Computed values

1. argutite (germanium oxide), N(O) defect, charge +2, spin 1/2, about C1 symmetry, nucleus: Ge with 6 O at 1.81 to 1.98 Å, 2.72 Å from the atom with the most spin: PBEsol on HSE06 geometries (remark: this charge is never the stable one) nuclear quadrupole coupling constant C_Q of ⁷³Ge 12.5 MHz, integrated spin magnetization in the atom's Voronoi volume 0.011 electrons
2. alpha-quartz silicon dioxide [P3₂21, No. 154], Oᵢ–Ge(Si) center, charge +2, spin 1, about C1 symmetry, nucleus: Ge with 4 O at 1.69 to 1.91 Å, part of the defect, 3.3 Å from the atom with the most spin: HSE06 nuclear quadrupole coupling constant C_Q of ⁷³Ge -62.8 MHz, asymmetry parameter of the electric-field-gradient (EFG) tensor 0.28, integrated spin magnetization in the atom's Voronoi volume 0.000 electrons